{"compound": "AuIn2", "space_group": "I4/mcm, #140", "method": "r2SCAN+SOC", "density of states within about 0.4 eV of the Fermi energy [states/eV per atom]": 0.343}
{"compound": "ZrNi2", "space_group": "Fd-3m", "method": "DFT (r2SCAN)", "density of states within about 0.4 eV of the Fermi energy [states/eV per atom]": 0.967}
{"compound": "TiSn3S7Te", "space_group": "P3m1, #156", "method": "MS-B86bl", "density of states within about 0.4 eV of the Fermi energy [states/eV per atom]": 0.290}
{"compound": "Pt2CuAl", "space_group": "P4/mmm", "system": "Sb substituting for Al, 1 in 8", "method": "DFT (r2SCAN)", "density of states within about 0.4 eV of the Fermi energy [states/eV per atom]": 0.225}
{"compound": "Hf2V3Fe", "space_group": "R-3m", "system": "neutral Hf-on-Fe antisite, 24-atom cell", "method": "r2SCAN-L", "density of states within about 0.4 eV of the Fermi energy [states/eV per atom]": 1.159}
{"compound": "Mg2Rh5ZnB2", "space_group": "P4/mbm, #127", "method": "AM05", "density of states within about 0.4 eV of the Fermi energy [states/eV per atom]": 0.353}
{"compound": "Co3Si", "space_group": "P63/mmc, #194", "system": "substitutional Be impurity at the Si site, sublattice concentration 1/6", "method": "r2SCAN+rVV10", "remark": "doubtful: the cells may be in different spin or electronic states, so their differences needn't come from the stated change", "density of states within about 0.4 eV of the Fermi energy [states/eV per atom]": 0.911, "M_tot per cell [μ_B]": 24.17}
{"compound": "2H-TaSe2", "space_group": "P63/mmc", "system": "Zr substituting for Ta, 4.17% Zr", "method": "TM", "remark": "doubtful: the cells may differ in a second way, such as a distortion that only some of them made, so their differences needn't come from the stated change", "density of states within about 0.4 eV of the Fermi energy [states/eV per atom]": 0.594}
{"compound": "Y3RhSi3", "space_group": "P-1, #2", "system": "neutral Si-site vacancy (next to 3 Rh, 1 Si and 5 Y), 28-atom supercell", "method": "DFT-PBEsol", "density of states within about 0.4 eV of the Fermi energy [states/eV per atom]": 0.608}
{"compound": "ZrAu6Ag", "space_group": "C2/m, #12", "method": "hybrid DFT (HSE06)", "density of states within about 0.4 eV of the Fermi energy [states/eV per atom]": 0.320}
{"compound": "TaMo", "space_group": "I4/mmm, #139", "method": "DFT-PBEsol", "density of states within about 0.4 eV of the Fermi energy [states/eV per atom]": 0.643}
{"compound": "NbW6Mo5", "space_group": "Immm", "system": "neutral W vacancy (next to 6 Mo and 2 Nb), 24-atom cell", "method": "hybrid DFT (HSE06)", "density of states within about 0.4 eV of the Fermi energy [states/eV per atom]": 0.433}
{"compound": "MoPd2Ge3", "space_group": "Pmc21, #26", "method": "AM05", "density of states within about 0.4 eV of the Fermi energy [states/eV per atom]": 0.315}
{"compound": "NiAg11Sn4", "space_group": "Pmm2, #25", "system": "substitutional Au impurity at the Ag site (site 1 of 7), sublattice concentration 1/22", "method": "DFT-PBEsol", "density of states within about 0.4 eV of the Fermi energy [states/eV per atom]": 0.323}
{"compound": "Hf5Ir3", "space_group": "P63/mcm", "method": "DFT (LDA)", "density of states within about 0.4 eV of the Fermi energy [states/eV per atom]": 0.864}
{"compound": "Pt4AuSn", "space_group": "P21/m, #11", "method": "MS0", "density of states within about 0.4 eV of the Fermi energy [states/eV per atom]": 0.558}